DFT results

AgCu3 [C2/m, monoclinic]
functional: r²SCAN
nearest-neighbour Cu–Cu distance: 2.53 Å
nearest-neighbour Cu–Ag distance: 2.62 Å

Mn2NiS4 [Fd-3m, cubic]
functional: r²SCAN
nearest-neighbour Ni–S distance: 2.20 Å
nearest-neighbour Mn–S distance: 2.41 Å

RhYLa [P21/c, monoclinic]
functional: r²SCAN
nearest-neighbour Y–Rh distance: 2.78 Å
nearest-neighbour La–Rh distance: 2.82 Å

ZnZr3Hf3Sb2 [P-62m, hexagonal]
functional: r²SCAN
nearest-neighbour Hf–Zn distance: 2.66 Å
nearest-neighbour Hf–Sb distance: 2.96 Å
nearest-neighbour Zr–Sb distance: 3.01 Å

K2GaPuBr6 [P21/c]
functional: r2SCAN+U
nearest-neighbour Pu–Br distance: 2.87 Å
nearest-neighbour Ga–Br distance: 3.09 Å
nearest-neighbour K–Br distance: 3.30 Å

C11H7ClO3 [P-1]
functional: r2SCAN+rVV10
nearest-neighbour C–H distance: 1.08 Å
nearest-neighbour C–O distance: 1.21 Å
nearest-neighbour C–C distance: 1.37 Å
nearest-neighbour C–Cl distance: 1.73 Å

Y4CaSi3O13 [P63, hexagonal]
functional: r²SCAN
nearest-neighbour Si–O distance: 1.61 Å
nearest-neighbour Y–O distance: 2.20 Å
nearest-neighbour Ca–O distance: 2.37 Å

NiO2F [P-1, triclinic]
functional: r2SCAN+U+rVV10
nearest-neighbour O–O distance: 1.19 Å
nearest-neighbour Ni–F distance: 1.84 Å
nearest-neighbour Ni–O distance: 1.86 Å

RaCoS2O8 [P-1, triclinic]
functional: r2SCAN+U
nearest-neighbour S–O distance: 1.45 Å
nearest-neighbour Co–O distance: 2.04 Å
nearest-neighbour Ra–O distance: 2.82 Å

Cu6GdNaO8 [Pm-3, cubic]
functional: r2SCAN+U
nearest-neighbour Cu–O distance: 1.97 Å
nearest-neighbour Gd–O distance: 2.38 Å
nearest-neighbour Na–O distance: 2.44 Å

C16H20Cl2NiO10 [P-1, triclinic]
functional: r2SCAN+rVV10
nearest-neighbour H–O distance: 0.98 Å
nearest-neighbour H–C distance: 1.08 Å
nearest-neighbour C–O distance: 1.26 Å
nearest-neighbour C–C distance: 1.38 Å
nearest-neighbour C–Cl distance: 1.73 Å
nearest-neighbour Ni–O distance: 2.03 Å

RhCuAl2 [P4/mmm]
functional: r²SCAN
nearest-neighbour Cu–Al distance: 2.57 Å
nearest-neighbour Rh–Al distance: 2.57 Å

Y2Co3Si5 [Ibam]
functional: r²SCAN
nearest-neighbour Co–Si distance: 2.26 Å
nearest-neighbour Y–Si distance: 2.82 Å

Co2TlKCl6 [C2/c, monoclinic]
functional: r2SCAN+U+rVV10
nearest-neighbour Co–Cl distance: 2.23 Å
nearest-neighbour K–Cl distance: 2.97 Å
nearest-neighbour Tl–Cl distance: 3.15 Å

Ga2IrMg8 [C2/m, monoclinic]
functional: r²SCAN
nearest-neighbour Mg–Ir distance: 2.64 Å
nearest-neighbour Mg–Ga distance: 2.78 Å

V2MnTe6 [C2/m, monoclinic]
functional: r2SCAN+rVV10
nearest-neighbour V–Te distance: 2.66 Å
nearest-neighbour Mn–Te distance: 2.68 Å